CF5NS2 (010) surface [P-1] / r2SCAN+rVV10 / surface energy 0.1 J/m2
HgZnTeS [R3m] / hybrid DFT (HSE06) / computed least direct gap 0.60 eV
Hf3OZr [Cm] / DFT (r2SCAN) / density 11.49 g/cm³ / energy above competing phases 59 meV/atom / cohesive energy 6.67 eV/atom / states at Fermi level 0.53 per eV per atom
AgCoF5 [C2/c] / r2SCAN+U / largest atomic moment 3.05 μB / magnetisation 0.00 T / lead of parallel spins over the best other order -120 meV per magnetic atom
CoNiGa2 [Fm-3m] / DFT (r2SCAN) / magnetic moment 0.3 μB/atom
Ti5O2 [C2/c] / DFT (r2SCAN) / bulk modulus 177 GPa
Y2SiSe [Cmcm] / r2SCAN+rVV10 / shear modulus 55 GPa / Young's modulus 135 GPa
ordered Ba1.5Sr1.5BiN [P6_3/mmc] / hybrid DFT (HSE06) / volume 31 Å³/atom